Computed values

Task: estimate the r²SCAN molecular dynamics result for the recoil ejection of NH from the surface of β-Si3N4(0001) with 6.0 F and 6.0 NH per nm² (kick 50° from the outward normal at a random open azimuth to the group NH as a whole, which has 2 N-Si bonds to the surface and whose N lies 1.32 Å below the highest atom, 1.50 nm² cell at 0 K, one trajectory after a recoil of 11.63 eV).
Answer: force pulling the NH fragment back toward the surface at 7.16 fs 7.19 eV/Å, force pulling the NH fragment back toward the surface at 19.71 fs 2.11 eV/Å, force pulling the NH fragment back toward the surface at 43.71 fs -0.50 eV/Å, force pulling the NH fragment back toward the surface at 64.84 fs -0.76 eV/Å, force pulling the NH fragment back toward the surface at 80.56 fs -0.69 eV/Å and force pulling the NH fragment back toward the surface at 94.06 fs -0.17 eV/Å